Calculated properties

crystal  space group  case  method  remark  magnetic moment [μB per atom]
monoclinic Sn2VS5Se  Cm  -  MGGAC  -  0.11
rhombohedral vanadium manganese telluride (VMn3Te8)  R-3m  2D form, 1-layer-thick film  HSE06  -  0.89
orthorhombic Fe-Ni-Al compound FeNi4Al3  Cmmm  -  HISS  not the ground state  0.61
Gd2CCl  R-3m  -  PBEsol  -  3.55
(0001) trigonal Fe-Ni compound Fe7Ni2 surface  P-3m1  film thickness 21.9 Å  r²SCAN  -  2.40
tetragonal vanadium niobium oxide (VNbO4)  I41/a  (001) slab, film thickness 7.6 Å  r2SCAN+D3(BJ)-ATM  -  0.33
tetragonal lead zinc rhenium oxide (Pb2ZnReO6)  I4/m  -  HSE06  -  0.10
monoclinic manganese hafnium zirconium sulfide (Mn2HfZr2S8)  C2/m  -  r²SCAN  -  0.77
Ti2Mn2VNiAl2  P-4m2  -  PBEsol  doubtful  0.00
cubic cesium manganese bromide (Cs2MnBr6)  Fm-3m  (111) slab, film thickness 12.2 Å  r²SCAN  -  0.33
Ca2MnI6  P-31m  -  BLYP+SOC  -  0.56
monoclinic Sn3VSSe7  Pm  2D form, 1-layer-thick film  r2SCAN+D3(BJ)  -  0.08
Fe-Co compound Fe2Co3  -  (0001) slab, ≈8-Å-thick layer, film plane {111} in the underlying cubic frame, outermost Co exchanged for Mn  PBEsol+SOC  -  2.44
(100) tetragonal Fe-Pt-Ni compound FePt4Ni3 surface  I4/mmm  film thickness 5.7 Å  r²SCAN  -  1.01
(11-20) hexagonal Co-Ag-Al compound Co2AgAl surface  P-6m2  film thickness 5.3 Å  PBEsol  -  0.60
orthorhombic Cr-Sn compound CrSn2  Fddd  -  HSE06  not the ground state  1.22
trigonal iron nickel telluride (FeNiTe)  P-3m1  2D form, number of layers: 2  rVV10  doubtful: differences from other cells or methods may come from unequal k-meshes, smearings or other settings  0.84
HfCrP  P-62m  (10-10) surface, 22.7 Å film  PBEsol  -  0.12
M-type GdTaO4  C2/c  (110) surface, 9.6 Å film  r²SCAN  -  1.17
tetragonal Fe-Co-Ni compound FeCo2Ni2  I4mm  -  PBEsol  -  1.38
(11-20) trigonal Co-Ni-Cu compound Co2NiCu surface  P3m1  film thickness 7.4 Å  r²SCAN  -  1.10
orthorhombic W-Mo-Rh-Co compound WMoRhCo5  Amm2  -  vdW-DF2  -  0.19
ZrCoPt2  I4/mmm  (100) surface, 3.9 Å film  HSE06  -  0.34
orthorhombic vanadium fluoride (VF3)  Pnma  (001) slab, film thickness 7.8 Å  GAM  -  0.50
trigonal manganese gallium silicide (Mn2Ga2Si)  P-3m1  -  PBEsol  -  0.70
monoclinic manganese iridium selenide (Mn3Ir2Se8)  C2/m  -  r²SCAN  not the ground state  0.85
(111) Ni surface  -  film thickness 10.0 Å  r²SCAN  -  0.74
(010) orthorhombic Rh-Ni-Al compound Rh6NiAl5 surface  Cmmm  film thickness 18.8 Å  HISS  -  0.16
(110) tetragonal Co-Zn-Ga compound Co4ZnGa3 surface  P4/mmm  film thickness 8.0 Å  HISS  -  0.80
hexagonal Mn-Ir compound MnIr3  P63/mmc  -  HSEsol  not the ground state  0.69
zircon VGdO4  -  -  HSE06  -  1.17
(101) tetragonal Fe-Ni compound FeNi5 surface  P4/mmm  film thickness 11.9 Å  PBEsol  -  0.98